Computed values

When Er on Si's site in 3C-SiC (F-43m) (charge -1, no free-carrier scattering, 1e20 defects/cm³) is calculated with PBEsol (partly with r²SCAN force constants) + T-matrix and Boltzmann transport (remark: the same calculation in r2SCAN missed its lab check on dopants that give free carriers; from a small supercell, whose images affect the defect strongly), the lattice thermal conductivity at 300 K with defect scattering from the mass difference only is 171 W/mK.